DFT results

Compound	Space group	Case	Theory	Substitutional energy [eV]
tetragonal HgCu2SiSe4	I-4	Ge atom occupying a Si lattice site, 1 in 4	SevenNet-l3i5+D3(BJ) (machine-learned potential)	0.33
orthorhombic Ti2CN	Pmmn	O atom occupying a N lattice site, 1 in 8	SevenNet-0 (machine-learned potential)	-1.89